pristine Ru(0001) slab, band of the bend of CH bonded to two C and two Ru (the 3rd highest in wavenumber of 3 such; 2 modes per cell) at the reacting site after the step RuCp2 → C10H9Ru* + H* (RuCp2 dissociates at a C-H bond of a ring), cell area 1.0 nm²
functional: PBEsol
remark: not checked against measurements; the product may have lower forms
integrated IR absorption intensity per cell, polarised along the surface normal: 7.7 km/mol

BF2-OSi(OH)3 + H3PO4 + H3O⁺ reaction in water (B-O cleavage, borosilicate glass cluster model), associative route in 1 M pre-associated etchant with 3 extra explicit solvent waters
functional: LC-ωPBE-D3(BJ)/SMD//B3LYP-D4
remark: this method missed its lab check; the change with temperature is unreliable
log10 of the Eyring rate constant per bond (s⁻¹) at 80 °C and 1 M preassociated etchant: 4.7
log10 of the Eyring rate constant per bond (s⁻¹) at 160 °C and 1 M preassociated etchant: 4.4

scandium trialuminide (Pm-3m), L12 structure, hydrostatic tension of 2 GPa held constant, [100] uniaxial tension, other stresses relaxed, stress and strain zeroed at the hydrostatic state
functional: r2SCAN
remark: past the first instability in r2SCAN
σ_true (tension, ε = 12.5%): 13.8 GPa
σ_true (tension, ε = 15%): 14.6 GPa
σ_true (tension, ε = 17.5%): 15.2 GPa
σ_true (tension, ε = 20%): 16.0 GPa
σ_true (tension, ε = 22.5%): 16.7 GPa
σ_true (tension, ε = 25%): 17.2 GPa

HF2⁻-mediated Si–Si scission of SiF3-SiF3 (a cluster representing silicon) in aqueous medium, 3 additional explicit water molecules, 1 M etchant, associative mechanism
functional: LC-ωPBE-D3(BJ)/SMD//B3LYP-D4
remark: this method missed its lab check; no saddle was found, so a constrained structure stands in for it
ΔG_TS1 relative to the sum of the isolated reactants (Si–F bond making, T = 25 °C): -9.2 kJ mol⁻¹